Ba3Bi2TeO9 (P-3); r2SCAN; density ρ 7.34 g/cm^3; E_coh 4.64 eV atom⁻¹
PbFCl-type LaSF; PBE; density ρ 5.46 g/cm^3; energy relative to competing phases -39 meV atom⁻¹; E_coh 5.92 eV atom⁻¹; vs measured: density = 5.581 g/cm³ (tetragonal PbFCl type, X-ray density)
ScCaNaF₆ (P-6, no. 174); r2SCAN; density ρ 3.70 g/cm^3; E_coh 5.34 eV atom⁻¹
ordered Sn₀.₅Ge₀.₅S (P6₃mc, no. 186); r²SCAN+rVV10; density ρ 4.49 g/cm^3; energy relative to competing phases 82 meV atom⁻¹; E_coh 3.75 eV atom⁻¹
Zr₂CeO₆ (P4₂/nmc, no. 137); r2SCAN; density ρ 6.47 g/cm^3; energy relative to competing phases 69 meV atom⁻¹; E_coh 7.26 eV atom⁻¹
PaXeF₇ (P1, no. 1); r²SCAN+D4; density ρ 5.26 g/cm^3
MoHgO₄ (C2/c, no. 15); r2SCAN; density ρ 7.24 g/cm^3; energy relative to competing phases -63 meV atom⁻¹; E_coh 4.47 eV atom⁻¹
Ti4N5 (Cmcm); r2SCAN; density ρ 4.94 g/cm^3; E_coh 6.45 eV atom⁻¹; electronic density of states at the Fermi level N(EF) 0.24 per eV per atom
NaSb₃O₈ (R-3, no. 148); r2SCAN; density ρ 6.43 g/cm^3; energy relative to competing phases 63 meV atom⁻¹; E_coh 4.16 eV atom⁻¹
LiBH₄ (F-43m, no. 216); PBE; density ρ 0.72 g/cm^3; energy relative to competing phases 61 meV atom⁻¹; E_coh 3.10 eV atom⁻¹; vs measured: LiBH4 (orthorhombic, Pnma): density = 0.66 g/cm³
SnMnNa₂S₄ (I-4, no. 82); r2SCAN; density ρ 2.84 g/cm^3; energy relative to competing phases 17 meV atom⁻¹; E_coh 3.58 eV atom⁻¹
Mg3Pt4Zn (P4/mmm); r2SCAN; density ρ 12.65 g/cm^3; energy relative to competing phases -2 meV atom⁻¹; E_coh 4.51 eV atom⁻¹; electronic density of states at the Fermi level N(EF) 0.21 per eV per atom